RbBa2AgHg2Se2S2F2 (space group C2/m, No. 12) | G0W0 from r2SCAN (with r2SCAN's spin-orbit coupling added) | calculated lowest direct G₀W₀ quasiparticle gap including SOC: 2.82 eV | calculated direct QP gap minus fundamental QP gap (G_0W_0, SOC included): 0.12 eV
silver zinc tin sulfide (Ag2ZnSnS4) (space group I-4, No. 82), (103) face | r2SCAN+rVV10 | E_surf: 0.7 J/m^2
Ti4V2O13 (space group C2/m, No. 12) | HSE06 hybrid DFT | calculated minimum direct energy gap: 3.40 eV
Ba2SeS(10-14) surface (space group R-3m, No. 166) | r2SCAN meta-GGA | semilocal ionization energy: 4.54 eV | χ (semilocal DFT): 2.12 eV
MgPt3In5Te (space group Fmm2), (010) surface | DFT (PBEsol) | E_surf: 0.9 J/m^2
Sr2GeNbO6 (space group Fm-3m), neutral O vacancy, O-rich | r2SCAN meta-GGA | formation energy: 4.7 eV
ThNp3O8 (space group Pm-3m, No. 221) | r2SCAN meta-GGA | atomic volume: 14 Å3/atom
Ta2Nb4AuBi(010) surface (space group Cmcm, No. 63) | r2SCAN meta-GGA (remark: on (010), O next to Au, H to Au and Nb) | adsorption energy ΔE_ads of H2O dissociated into neighboring fragments, calculated with r2SCAN: 1.24 eV
YZr3N4 (space group P63mc, No. 186) | r2SCAN meta-GGA | density: 6.83 g/cm³ | ΔE vs. competing phases: 91 meV per atom | E_coh: 6.92 eV per atom | D(E_F): 0.27 per eV per atom
LuIr2B2 (space group I4/mmm, No. 139) | DFT (PBEsol) | density: 15.15 g/cm³ | D(E_F): 0.34 per eV per atom
BeGa2O4 (space group Cc), ion: Cu, by: interstitial, directions: 1 | a search for hops corrected in HSE06 (with a learned potential, which alone relaxed some or all structures) | E_m (Cu_i, lowest-barrier path, HSE06): 2.45 eV
Na3LiCd4Al4P8 (space group P1, No. 1) | r2SCAN meta-GGA | shear modulus: 27 GPa | elastic modulus: 68 GPa
Ba2MgO3 (space group Immm) | r2SCAN meta-GGA | ΔH_f: -2.7 eV per atom
BaPdPtTlIn(112) surface (space group P4/nmm, No. 129) | RPBE | E_ads(O) from RPBE: 0.41 eV | CO adsorption energy using the revised PBE functional of Hammer, Hansen and Nørskov: -1.08 eV | RPBE adsorption energy difference ΔE_O − ΔE_CO: 1.49 eV
Hf2N2Po (space group Immm) | HSE06 hybrid DFT | ΔH_f: -1.4 eV per atom
BaLa11 (space group P-3m1, No. 164) | r2SCAN+rVV10, with faces that a learned potential relaxed and DFT didn't | formation energy of a 5 nm nanoparticle from MLIP-relaxed slabs (no DFT relaxation): 0.244 eV per atom